Computed values

r2SCAN+rVV10 gives a Si dangling bond (backed by three Si, a model of the Pb1 centre) near the interface of SiO2/Si(001) (0.6 Å into the Si from interface 2, total charge 0, reaction: Si-H + HCl → Si-Cl + H2) (remark: one path at one site in one model; not checked against measurements) a ΔE_IS relative to a lone neutral passivated DB and HCl gas of 0.40 eV, a transition-state energy relative to the isolated neutral passivated site and gas-phase HCl of 1.42 eV, an energy of the final state with respect to the neutral passivated site alone and a free HCl molecule of -0.24 eV and a ΔE_rxn (separated reactants → separated products) of -0.51 eV.